Crystal & Symmetry & System & Theory & Remark & top zone-centre optical mode [cm^-1] \\
\hline
trigonal MgZn$_{2}$S$_{2}$Se & P3m1 & - & PET-MAD-S 1.6 (machine-learned potential) & without LO-TO splitting & 362 \\
rhombohedral Ge$_{4}$SF$_{6}$ & R3 & at a pressure of 4.5 GPa & SevenNet-l3i5+D3(BJ) (machine-learned potential) & doubtful: it relaxed to a cell whose proportions differ from the given one's by over 8%; without LO-TO splitting & 407 \\
tetragonal TiTa$_{2}$Nb$_{3}$ & P4/mmm & -3% [110] uniaxial strain & CHGNet 0.3.0 (machine-learned potential) & without LO-TO splitting & 148 \\
calcio-olivine (Ca$_{2}$SiO$_{4}$) & - & - & r²SCAN+D3(BJ) & without LO-TO splitting & 943 \\
Na2CuPS4 & I-42m & - & r²SCAN & without LO-TO splitting & 521 \\
Sn5Ge4C3 & Cm & - & r²SCAN & without LO-TO splitting & 912 \\
triclinic TiAgF$_{6}$ & P$\bar{1}$ & +1.5% (001) biaxial strain, out-of-plane dimension fixed & HSE & without LO-TO splitting & 659 \\
hcp Ni & - & shear strain of +1.5% between the [1$\bar{1}$00] and [11$\bar{2}$0] directions & HSE & doubtful: the cell isn't fully relaxed; without LO-TO splitting & 308 \\